AlGa7C6 (Pm) by HLE16 → directionally averaged hole effective mass (harmonic mean) 0.462 m_e, median optical excitation energy 5.025 eV
ordered Cd0.6Hg0.4S (Imm2) by r2SCAN → directionally averaged hole effective mass (harmonic mean) 0.244 m_e